inverse spinel magnesium ferrite (Imma) was studied in BEEF-vdW, where its m_spin(Fe) equals 3.60 μ_B. Experimentally, MgFe2O4 (spinel, Fd-3m) has an ordered moment of 3.89 μB (for Fe, Fe3+ on tetrahedral A site, 14 mol% Mg on A sites, neutron diffraction).
Within vdW-DF2, copper iron diselenide (P-42m) is found to have a m_spin(Fe) of 2.87 μ_B.
Within HSEsol, inverse Heusler Fe2CoGa is found to have a m_spin(Fe) of 3.02 μ_B and a m_spin(Co) of 1.78 μ_B.
jamesonite Pb4FeSb6S14 was studied in DFT-HSE06, where its m_spin(Fe) equals 3.50 μ_B.